Simulation summary

With r²SCAN, we obtain for MgPtSi2 (P2_1/m, no. 11) a C46 of 2.5 GPa.

With r²SCAN, we obtain for Sr2Cu(OH)6 (P21/c) a C11 of 96.0 GPa, a C12 of 50.7 GPa, a C13 of 35.4 GPa, a C22 of 117 GPa, a C23 of 50.2 GPa and a C33 of 102 GPa.

With r²SCAN+rVV10, we obtain for SbSiTe3 (R-3, no. 148) a C15 of 6.0 GPa.

With r²SCAN, we obtain for Mg2ZnF6 (P-3m1, no. 164) a C11 of 171 GPa, a C12 of 63.7 GPa, a C13 of 49.4 GPa, a C33 of 86.6 GPa, a C44 of 34.4 GPa and a C14 of 3.5 GPa.

With r²SCAN, we obtain for NdCuIn (P-62m, no. 189) a C11 of 111 GPa, a C12 of 37.1 GPa, a C13 of 72.6 GPa, a C33 of 87.5 GPa and a C44 of 48.5 GPa.

With r²SCAN, we obtain for Sm2(SeO3)3 (samarium selenite) (P-1, no. 2) a C24 of -18.8 GPa, a C25 of 1.3 GPa, a C26 of -5.4 GPa, a C34 of 0.2 GPa, a C35 of 3.7 GPa and a C36 of -1.7 GPa.

With r²SCAN, we obtain for Zr2TiNiPd3As4 (Pm, no. 6) a C11 of 176 GPa, a C12 of 102 GPa, a C13 of 95.5 GPa, a C22 of 207 GPa, a C23 of 114 GPa and a C33 of 242 GPa.

With r²SCAN, we obtain for L10 PdPt (P4/mmm) a C11 of 339 GPa, a C12 of 152 GPa, a C13 of 191 GPa, a C33 of 266 GPa, a C44 of 77.8 GPa and a C66 of 37.3 GPa.

With r²SCAN+rVV10, we obtain for C12H11IO4 (P-1) a C24 of 3.4 GPa, a C25 of 0.2 GPa, a C26 of -6.8 GPa, a C34 of -0.3 GPa, a C35 of -2.4 GPa and a C36 of -0.5 GPa.

With r²SCAN+rVV10, we obtain for Ag4Sn2Te5 (R-3m, no. 166) a C11 of 60.4 GPa, a C12 of 42.4 GPa, a C13 of 40.2 GPa, a C33 of 80.9 GPa, a C44 of 6.0 GPa and a C14 of -1.4 GPa.

With r²SCAN+U, we obtain for Fe3TiV2(PO4)6 (P1, no. 1) a C44 of 55.8 GPa, a C55 of 49.3 GPa, a C66 of 56.3 GPa, a C14 of 9.0 GPa, a C15 of -3.0 GPa and a C16 of -1.8 GPa.

Calculations on Ti2Ir (I4/mmm) with r²SCAN yield a C11 of 339 GPa, a C12 of 123 GPa, a C13 of 140 GPa, a C33 of 272 GPa, a C44 of 129 GPa and a C66 of 107 GPa.